Simulation summary

Calculations on SnMg2SiN4 in Cm (1 + 1 superlattice) with HSE yield a mean distance from Sn to its 4 nearest neighbours of 2.041 Å and a mean distance from Si to its 4 nearest neighbours of 1.811 Å.

With r²SCAN, we obtain for SnCu4GeS2Te4 in Pmn21 (2 + 2 superlattice) a mean distance from Sn to its 4 nearest neighbours of 2.677 Å.